Calculations on a Ga atom (bonded to 4 O; to 5 O without the defect; 3.38 Å from the defect) at an O vacancy (charge +2; the missing O was bonded to 1 Ga and 2 Zn; nearest metals Zn at 2.3 Å, Zn at 2.4 Å, Zn at 2.9 Å, Ga at 3.0 Å and Ga at 3.1 Å) in amorphous mixed oxide of indium, gallium and zinc in the atomic proportions 1:3:6 with HSE06 on r²SCAN geometries (remark: such values missed their lab check; a learned potential made the glass; includes a lasting rearrangement of the glass; the sign means little, as η is near 1) yield a ⁷¹Ga quadrupole coupling constant (C_Q) of -22.7 MHz. With LAK on r²SCAN geometries, we obtain for a Ga atom (bonded to 4 O; to 5 O without the defect; 1.95 Å from the defect) at an O vacancy (charge +2; the missing O was bonded to 3 Ga and 1 Zn; nearest metals Ga at 1.9 Å, Ga at 2.3 Å, Zn at 2.5 Å, Ga at 2.8 Å and Ga at 3.0 Å) in amorphous GaZnO_x (Ga/Zn = 5/1) (remark: such values missed their lab check; a learned potential made the glass; includes a lasting rearrangement of the glass) a ⁷¹Ga quadrupole coupling constant (C_Q) of 13.3 MHz.